First-principles data

At the ωB97M-V//ωB97X-D3(BJ) level, the polar dissociation of an isolated RuCl(NH₂) molecule to RuCl⁺ and NH₂⁻ by electron impact (remark: not checked against measurements) shows a thermochemical threshold energy at 0 K of 10.54 eV.
According to rev-vdW-DF2//r²SCAN+rVV10, the reaction BH3 → BH2* + H* (dissociative adsorption) on clean molybdenum (110) surface (1.12 nm² cell) (remark: r2SCAN+rVV10 missed its lab check on barriers) has an activation barrier (from the adsorbed state) of 0.39 eV, a transition-state energy (relative to the separated reactants) of -2.58 eV and a reverse barrier of 0.31 eV.
At the scalar-relativistic PBE0 level, a free pair of neutral manganese and iron atoms (lowest electronic state found, relative to the separate atoms) (remark: not checked against measurements) shows an interaction energy (1.1 Å apart) of 31.51 eV, an interaction energy (1.2 Å apart) of 18.14 eV, an interaction energy (1.3 Å apart) of 10.79 eV, an interaction energy (1.4 Å apart) of 7.121 eV, an interaction energy (1.5 Å apart) of 5.161 eV and an interaction energy (1.6 Å apart) of 3.734 eV.
At the PBE0-D3(BJ)//ωB97X-D3(BJ) level, the gas-phase DEA reaction TaCl₄(OH) + e⁻ → TaCl₃(OH)⁻ + Cl (remark: not checked against measurements) shows a thermochemical threshold energy at 0 K of 2.39 eV.
According to r²SCAN on HSE06 geometries, a silicon–nitrogen divacancy (V_Si–V_N) in sinoite (disilicon dinitride oxide) (charge 0, spin 1/2, about C1 symmetry, nucleus: O with 2 Si at 1.63 Å, 2.62 Å from the atom with the most spin) has a quadrupole coupling eQVzz/h of ¹⁷O of -4.94 MHz and a net spin on the atom (in its Voronoi cell) of 0.048 electrons.
According to DFT-r2SCAN, an O atom (bonded to 1 Ga and 3 Zn; to 4 Zn without the defect; 3.45 Å from the defect) at interstitial H (charge +1; as a hydroxyl; nearest metals Ga at 2.5 Å, Zn at 2.7 Å, In at 2.8 Å, Ga at 3.4 Å and Ga at 3.4 Å) in a-In–Ga–Zn–O with cation ratio In:Ga:Zn = 1:3:2 (remark: such values missed their lab check; a learned potential made the glass) has a quadrupole coupling C_Q of ¹⁷O of 5.04 MHz and a field-gradient asymmetry η of 0.51.
According to B3LYP-D4/C-PCM, the transition state in the aqueous cleavage of the Ti-O bond of Ti(OH)2F-OTi(OH)3 (a cluster model of TiO2) by OH⁻ (3 further explicit waters, etchant at 1 mol/L, hydrolysis; at this point: Ti-O breaks) has a Ti-O distance (bond to the leaving group) of 2.916 Å and a magnitude of the imaginary frequency of 88 cm-1.
At the r²SCAN+rVV10 level, a free-standing ZrO₂ slab (parent phase: monoclinic P21/c, orientation: (100), cation layers: 6) (with 1 HF taken up on each face per 28 Å² cell) (remark: not checked against measurements) shows a change from the bulk in the spacing between cation layers 1 and 2 (counted from the surface, mean of both faces) of 0.4 %, a change from the bulk in the spacing between cation layers 2 and 3 (counted from the surface, mean of both faces) of 0.1 % and a change from the bulk in the spacing between cation layers 3 and 4 (counted from the surface, mean of both faces) of -0.2 %.
According to r²SCAN with HSE06 band edges, W on Si's site in zinc-blende GeSi (space group F-43m) (in the growth that favours it most, with chemical potentials relative to the elements of -0.93 eV for W and 0 eV for Si) (remark: not checked against measurements) has a formation energy with Fermi level at valence band top (charge 0) of 4.53 eV, a formation energy with Fermi level at valence band top (charge -1) of 5.59 eV and a formation energy with Fermi level in mid gap of 4.53 eV.
According to scalar-relativistic r²SCAN, an isolated pair of neutral C and In atoms (lowest electronic state found, spin-unrestricted) has a net number of unpaired spins (0.15 Å apart) of 1, a net number of unpaired spins (0.2 Å apart) of 1, a net number of unpaired spins (0.25 Å apart) of 1, a net number of unpaired spins (0.3 Å apart) of 1, a net number of unpaired spins (0.35 Å apart) of 1 and a net number of unpaired spins (0.4 Å apart) of 1.
At the DFT-PBEsol level, the Σ3(11-1)/(-1-15)[1-10] asymmetric tilt GB in diamond cubic Si (remark: from thin grains and few k-points, so it can be tenths of an eV off; a lower structure may exist) shows a calculated band gap of 0.80 eV.
According to r²SCAN+rVV10, an adatom of Ru on free-standing monolayer 2H-MoSe2 (remark: the same atoms are lower as another defect; not checked against measurements) has a binding energy of the free neutral atom to the sheet (positive if bound) of 2.47 eV.
At the DFT-r2SCAN level, H on O's site in a stack of amorphous SiO2 between Ru(0001) electrodes with 1.1 more O per nm² (10.3 Å from the electrode's outer plane at interface 1, in the amorphous SiO2, at a site bonded to 2 Si, 10.5×10¹³ per cm²) (remark: one site in one model; another charge is nearly as low) shows a charge state at the electrode's Fermi level of 0.00 e, a number of Bader electrons that the electrode gains from the defect of 0.00, a Bader charge of the H atom of -0.69 e and a length of the H atom's shortest bond, to Si of 1.45 Å.
According to r²SCAN + SOC, LaTiGe3 (space group P63/mmc) (r2SCAN structure) has a product ρλ of resistivity and mean free path (constant mean free path, along a) of 34.7 ×10⁻¹⁶ Ω m², a product ρλ of resistivity and mean free path (constant mean free path, along c) of 31.9 ×10⁻¹⁶ Ω m² and a product ρλ of resistivity and mean free path (constant mean free path, from the conductivity's mean over directions) of 33.7 ×10⁻¹⁶ Ω m².
At the rev-vdW-DF2 level, the dissociation of adsorbed Al(CH₃)₂F into adsorbed Al(CH₃)F and CH₃ on the Al-terminated RuAl(100) surface (remark: the saddle has no imaginary mode on a rigid slab) shows a Al-C distance in the transition state (breaking bond) of 2.72 Å, a net Bader charge on the adsorbate in the transition state of -0.50 e and a zero-point correction to the forward barrier of -0.01 eV.
At the r²SCAN+rVV10 level, dicobalt hexacarbonyl tert-butylacetylene adsorbed on bare TiN(100) (coverage 0.56 per nm², intact) (remark: partly dissociated, with a bond stretched by over 18%) shows a deformation energy of the surface of 0.67 eV, a deformation energy of the adsorbate of 3.00 eV, an interaction energy of the deformed adsorbate and surface of -6.58 eV and a nonlocal dispersion term of the adsorption energy of -1.06 eV.
At the DFT-r2SCAN level, the single Shockley stacking fault (1SSF) (3,1) on the (0001) plane of carborundum (SiC) (space group P6₃mc) (4H polytype, Zhdanov numbers counted towards the Si face, with 10×10²⁰ free holes per cm³) (remark: not checked against measurements) shows a fault energy of 14.0 mJ/m².
At the r²SCAN+rVV10 level, wurtzite AlN with Ca on 8.33% of the cation sites and Hf on 8.33% of the cation sites ((0001) film at -1% biaxial strain, one quasi-random Al40Ca4Hf4N48 cell) shows an effective coordination number of N of 3.7 and a mean bond length of N of 1.908 Å.
According to transition-state theory on ωB97M-V//r²SCAN+rVV10, the reaction [C4H10O3P]* + Mo(CO)6 → [C4H10O3P]Mo(CO)5* + CO at a full inhibitor layer of butylphosphonic acid (bound by BuPO3H2 + OH* → PC4H10O3* + H2O; 5.4 per nm²), less one molecule per cell, on OH-terminated amorphous Al₂O₃ (7.2 OH nm⁻²) (1.11 nm² cell, gas at 10 Pa) (remark: not checked against measurements; no saddle was found; one patch of a glass that a learned potential made; the products lie above the transition state; the reference layer relaxed to a lower form; the slab has a lower form; with estimated vibrations) has a log10 of the reaction probability per collision (250 °C) of -14.7.
According to ωB97M-V//PBE0-D3(BJ), the gas-phase reaction LaI3 + H2O → LaI2(OH) + HI (remark: not checked against measurements) has a reaction enthalpy at 298 K of 22.8 kJ/mol, a Gibbs energy of reaction at 298 K and 1 bar of 18 kJ/mol, a Gibbs energy of reaction at 500 K and 1 bar of 14 kJ/mol and a Gibbs energy of reaction at 700 K and 1 bar of 9 kJ/mol.
According to B2GP-PLYP-D3(BJ)//ωB97X-D3(BJ), the gas-phase dissociative electron attachment e⁻ + AlH(OMe)2 → AlH(OMe) + OCH3⁻ (remark: not checked against measurements) has a thermochemical threshold energy at 0 K of 3.44 eV.
According to DD-RSH-CAM, an arsenic-for-scandium substitution (As_Sc) in ordered Sc₀.₁₂₅Al₀.₈₇₅N (space group Cm) (an ordered alloy) has a distance from the As atom to its nearest neighbour, N (charge +2) of 1.80 Å, a displacement of the As atom from the lattice site (charge +2) of 0.05 Å, a distance from the As atom to its nearest neighbour, N (charge 0) of 1.88 Å, a displacement of the As atom from the lattice site (charge 0) of 0.01 Å, a distance from the As atom to its nearest neighbour, N (charge -2) of 1.95 Å and a displacement of the As atom from the lattice site (charge -2) of 0.55 Å.
At the r²SCAN+rVV10//PBE0-D3(BJ) level, the gas-phase reaction Zr(N(CH3)2)3Cp → Zr(N(CH3)2)2(CH3N)Cp + CH3 (remark: not checked against measurements) shows a reaction enthalpy at 298 K of 298.3 kJ/mol.
According to DFT-r2SCAN, an O atom (bonded to 3 In; to 4 In without the defect; 2.04 Å from the defect) at interstitial H (charge -1; as a hydroxyl; nearest metals In at 2.6 Å, In at 2.7 Å, In at 3.0 Å, In at 3.1 Å and In at 3.2 Å) in amorphous In2O3 (remark: such values missed their lab check; a learned potential made the glass; it may ionize in a larger cell; metals trap two of the electrons, and in HSE06 such forms are almost never as stable as charge +1; includes a lasting rearrangement of the glass) has a quadrupole coupling C_Q of ¹⁷O of 3.18 MHz and a field-gradient asymmetry η of 0.31.
According to r²SCAN ΔSCF on r²SCAN+rVV10 geometries, a C atom (bonded to 3 H and Ga, and to Zn of the surface) of intact adsorbed GaMe3 on clean surface of InGaZnO₄ in the amorphous phase (coverage 0.86 per nm²) (remark: not checked against measurements; one small patch, and a learned potential made the glass; at best metastable, as a reacted form is lower) has a core-level C 1s binding-energy shift (relative to C bonded to 3 H and Ga in gaseous GaMe3) of 0.00 eV, an initial-state part of the C 1s shift (relative to C bonded to 3 H and Ga in gaseous GaMe3) of 1.53 eV and a final-state (screening) part of the C 1s shift (relative to C bonded to 3 H and Ga in gaseous GaMe3) of -1.53 eV.
According to r²SCAN+rVV10 on r²SCAN geometries, interstitial Mo in H-free amorphous SiOC at 9% C (mean over cells' lowest sites) (remark: not checked against measurements; the glass is a bond-switching model) has a transition level above valence band (+2/+1) of 1.56 eV and a transition level above valence band (+1/0) of 2.26 eV.
According to DFT (LDA), Gd-doped, O-deficient tetragonal ZrO₂ (P42/nmc) with Gd on 6.25% of cation sites and compensating vacancies on 1.56% of O sites (clamped to the polar phase's (001) plane at +3% biaxial strain, in its own lowest orientation, one quasi-random Zr30Gd2O63 cell) (remark: not checked against measurements; the tetragonal cell is distorted, and is tetragonal only on average) has a shortest edge of the pseudocubic cell of 5.027 Å, a middle edge of the pseudocubic cell of 5.194 Å and a longest edge of the pseudocubic cell of 5.372 Å.
According to DFT-r2SCAN, an O atom (bonded to 3 In; 2.87 Å from the defect) at an O vacancy holding one H (charge +1; as H on metal; the missing O was bonded to 3 In; nearest metals In at 1.8 Å, In at 2.2 Å, In at 2.3 Å, In at 3.2 Å and In at 3.6 Å) in amorphous In-Ga-Zn oxide (In:Ga:Zn = 10:1:1) (remark: such values missed their lab check; a learned potential made the glass) has a quadrupole coupling C_Q of ¹⁷O of 4.14 MHz and a field-gradient asymmetry η of 0.71.
According to LAK on r²SCAN geometries, an O atom (neighbours Zn at 1.86 Å (which has 3 O), Zn at 1.89 Å (3 O), Zn at 1.94 Å (5 O); 2.99 Å from the defect) at interstitial H (charge -1; as H on metal; nearest metals Zn at 1.6 Å, Zn at 1.9 Å, Zn at 2.4 Å, Zn at 2.4 Å and Zn at 2.9 Å) in amorphous In-Zn oxide (In:Zn = 1:5) (remark: such values missed their lab check; a learned potential made the glass; usually not the lowest form at this charge; the sign means little, as η is near 1) has a quadrupole coupling C_Q of ¹⁷O of -3.20 MHz and a field-gradient asymmetry η of 0.87.
At the RPBE on r²SCAN+rVV10 geometries level, a polar Pca2_1 Hf₀.₅Zr₀.₅O₂(001) slab between the Ti faces of two TiN(111) electrodes shorted together (8 cation planes thick, ordered alloy, rock-salt TiN strained to fit the film, abrupt single-domain model, polarization counted from cubic fluorite, with 1/2 O removed for each outermost cation at its top interface) (remark: not checked against measurements; such voltages were far off in lab checks, mostly with the wrong sign) shows a built-in voltage (top electron barrier minus bottom, at zero displacement field) of 0.15 V.
At the RPBE//r²SCAN+rVV10 level, the reaction HfCp(NMe2)3 → C11H22HfN3* + H* (by C-H scission; HfCp(NMe2)3 = (cyclopentadienyl)tris(dimethylamido)hafnium) on Ru(0001), with a full layer of H in fcc hollows (1.01 nm² cell) (remark: r2SCAN+rVV10 missed its lab check on barriers; a lower, reacted state exists) shows an activation barrier (from the adsorbed state) of 1.23 eV.
At the one-shot HSE06 on r²SCAN+rVV10 orbitals and geometries level, a free-standing (01-11) film of 6 cation layers cut from hexagonal (P-3m1) La2O3 (indexed on a 3.9 × 3.9 × 6.1 Å cell, at -2% biaxial strain, bare) (remark: not checked against measurements; the k-mesh can miss a band edge) shows an electron affinity (from the bulk band edge, mean of both faces) of 0.71 eV.